## monoclinic hafnium dioxide [P2₁/c, #14], sulfur–lanthanum complex (S_{O}–La_{Hf})
hybrid DFT (HSE06) results
remark: the host may rearrange around La_Hf–S_O(+7); La_Hf–S_O(+7) may not be converged; the host may rearrange around La_Hf(+2); S_O(+8) may not be converged; a level of La_Hf–S_O may be missing
complex binding energy (positive means attraction) for Fermi level at the host's own trapped hole's level: 0.38 eV